{"formula": "tetragonal Fe", "sg": "I4/mmm", "case": "+1% biaxial strain in the (001) plane", "xc": "DFT-PBE", "out-of-plane strain ε⊥ for the (001) orientation [%]": -0.789}
{"formula": "K2TaNbO6", "sg": "P4mm", "case": "+1% biaxial strain in the (001) plane", "xc": "DFT-PBE", "out-of-plane strain ε⊥ for the (001) orientation [%]": -1.073}
{"formula": "tetragonal Cu4CdZnSn2S8", "sg": "P-42m", "case": "+0.5% biaxial strain in the (001) plane", "xc": "DFT-PBEsol", "out-of-plane strain ε⊥ for the (001) orientation [%]": -0.648}
{"formula": "tetragonal Fe4AsPCl2", "sg": "P4mm", "case": "+3% biaxial strain in the (001) plane", "xc": "PBE+D3(BJ)", "out-of-plane strain ε⊥ for the (001) orientation [%]": -2.267}
{"formula": "tetragonal RbCaInP2", "sg": "P-4m2", "case": "+2.4% biaxial strain in the (001) plane", "xc": "DFT-PBEsol", "out-of-plane strain ε⊥ for the (001) orientation [%]": -1.311}
{"formula": "RuIrGeSi", "sg": "P4mm", "case": "+1% biaxial strain in the (001) plane", "xc": "DFT-PBEsol", "out-of-plane strain ε⊥ for the (001) orientation [%]": -1.137}
{"formula": "tetragonal InHF2", "sg": "P4/mmm", "case": "-1.6% biaxial strain in the (001) plane", "xc": "DFT-PBEsol", "out-of-plane strain ε⊥ for the (001) orientation [%]": 0.405}
{"formula": "tetragonal Ba2InNbO6", "sg": "P4/mmm", "case": "+1% biaxial strain in the (001) plane", "xc": "DFT-PBEsol", "out-of-plane strain ε⊥ for the (001) orientation [%]": -0.669}
{"formula": "Ga6InAlN8", "sg": "P-42m", "case": "-1% biaxial strain in the (001) plane", "xc": "DFT-PBEsol", "out-of-plane strain ε⊥ for the (001) orientation [%]": 1.139}
{"formula": "tetragonal Sr2GaTaO6", "sg": "I4/m", "case": "+1% biaxial strain in the (001) plane", "xc": "DFT-PBE", "out-of-plane strain ε⊥ for the (001) orientation [%]": -0.860}
{"formula": "tetragonal TiNb3Co4", "sg": "P4/mmm", "case": "-1% biaxial strain in the (001) plane", "xc": "DFT-PBE", "out-of-plane strain ε⊥ for the (001) orientation [%]": 1.160}
{"formula": "tetragonal InGa4As2Sb3", "sg": "I-4m2", "case": "+1.6% biaxial strain in the (001) plane", "xc": "DFT-PBEsol", "out-of-plane strain ε⊥ for the (001) orientation [%]": -1.605}
{"formula": "tetragonal ScInAl2N4", "sg": "I-4", "case": "+1% biaxial strain in the (001) plane", "xc": "DFT-PBE", "out-of-plane strain ε⊥ for the (001) orientation [%]": -1.395}
{"formula": "Cs3BrI2", "sg": "P4/mmm", "case": "+1% biaxial strain in the (001) plane", "xc": "DFT-PBEsol", "out-of-plane strain ε⊥ for the (001) orientation [%]": -0.501}
{"formula": "tetragonal Ag2Cu2Al3", "sg": "I4mm", "case": "-0.5% biaxial strain in the (001) plane", "xc": "DFT-r2SCAN", "out-of-plane strain ε⊥ for the (001) orientation [%]": 0.654}
{"formula": "tetragonal Ba2PbSnO6", "sg": "P4/mmm", "case": "-0.75% biaxial strain in the (001) plane", "xc": "DFT-PBEsol", "out-of-plane strain ε⊥ for the (001) orientation [%]": 0.418}
{"formula": "tetragonal Hf4N3", "sg": "I4/mmm", "case": "+0.5% biaxial strain in the (001) plane", "xc": "DFT-r2SCAN", "out-of-plane strain ε⊥ for the (001) orientation [%]": -0.342}
{"formula": "delta′-Ti2N", "sg": "I41/amd", "case": "-0.75% biaxial strain in the (001) plane", "xc": "DFT-PBEsol", "out-of-plane strain ε⊥ for the (001) orientation [%]": 0.434}
{"formula": "tetragonal LaRuSi", "sg": "P4/nmm", "case": "-1.5% biaxial strain in the (001) plane", "xc": "DFT-PBEsol", "out-of-plane strain ε⊥ for the (001) orientation [%]": 1.278}
{"formula": "tetragonal HfO2", "case": "-2.4% biaxial strain in the (001) plane", "xc": "DFT-PBEsol", "out-of-plane strain ε⊥ for the (001) orientation [%]": 1.223}
{"formula": "tetragonal TiNbCuAl5", "sg": "P4/mmm", "case": "+1% biaxial strain in the (001) plane", "xc": "DFT-r2SCAN", "out-of-plane strain ε⊥ for the (001) orientation [%]": -0.607}
{"formula": "tetragonal Si3C2Ge", "sg": "I-4m2", "case": "-3% biaxial strain in the (001) plane", "xc": "DFT-PBEsol", "out-of-plane strain ε⊥ for the (001) orientation [%]": 2.566}
{"formula": "tetragonal Sr2AsH", "sg": "P4/mmm", "case": "-2% biaxial strain in the (001) plane", "xc": "DFT-PBE", "out-of-plane strain ε⊥ for the (001) orientation [%]": 0.421}
{"formula": "dreyerite (BiVO4)", "case": "+2.4% biaxial strain in the (001) plane", "xc": "DFT-PBE", "out-of-plane strain ε⊥ for the (001) orientation [%]": -1.366}
{"formula": "tetragonal BaSrTi2O6", "sg": "P4mm", "case": "-0.8% biaxial strain in the (001) plane", "xc": "DFT-PBE", "out-of-plane strain ε⊥ for the (001) orientation [%]": 1.365}
{"formula": "tetragonal ZrTi4N5", "sg": "I4/m", "case": "+2% biaxial strain in the (001) plane", "xc": "DFT-r2SCAN", "out-of-plane strain ε⊥ for the (001) orientation [%]": -0.887}
{"formula": "tetragonal Ba2CdSnH8", "sg": "P4mm", "case": "-1% biaxial strain in the (001) plane", "xc": "PBE+D3(BJ)", "out-of-plane strain ε⊥ for the (001) orientation [%]": 0.989}
{"formula": "Ba3ZrTi2O9", "sg": "P4mm", "case": "+1.5% biaxial strain in the (001) plane", "xc": "DFT-PBEsol", "out-of-plane strain ε⊥ for the (001) orientation [%]": -1.237}
{"formula": "BaMg2Pb2", "sg": "P4/nmm", "case": "-0.75% biaxial strain in the (001) plane", "xc": "DFT-PBEsol", "out-of-plane strain ε⊥ for the (001) orientation [%]": 0.561}
{"formula": "β-tin Si", "sg": "I41/amd", "case": "+2% biaxial strain in the (001) plane", "xc": "DFT-PBEsol", "out-of-plane strain ε⊥ for the (001) orientation [%]": -1.720}
{"formula": "tetragonal TaWCo6", "sg": "P4/mmm", "case": "-3.6% biaxial strain in the (001) plane", "xc": "DFT-PBEsol", "out-of-plane strain ε⊥ for the (001) orientation [%]": 3.482}
{"formula": "tetragonal Fe5B2P", "sg": "I4/mcm", "case": "+4.5% biaxial strain in the (001) plane", "xc": "DFT-PBEsol", "out-of-plane strain ε⊥ for the (001) orientation [%]": -5.007}